Computed values

Calculations on a pair made of zinc replacing aluminum and oxygen replacing nitrogen (Zn(Al)–O(N)) in wurtzite AlN in #186 (charge +1, spin 1/2, about Cs symmetry, nucleus: Al with 4 N at 1.87 to 1.91 Å, 1.91 Å from the atom with the most spin) with r2SCAN on HSE06 geometries yield a ²⁷Al nuclear quadrupole coupling constant (NQCC) of 3.60 MHz and a N↑ − N↓ in the atom's Voronoi cell of 0.000 electrons.